crystal, case, functional, remark, thermodynamic transition level ε(+1/-1) relative to the 4H-SiC valence band maximum [eV]
interstitial H atom close to the interface between SiO2 and 4H-SiC(11-20), "within amorphous SiO2, 2.2 Å off interface 1, attached to 1 O in charge state q = +1, to 1 O in charge state q = -1", TASK, "one site in one model; includes a wider rearrangement of the stack; the defect moves or rebonds away from this site; the H stays a proton, with its electrons on the stack's own atoms; its depth differs with its charge; the same calculation in HSE06 missed its lab check", 2.59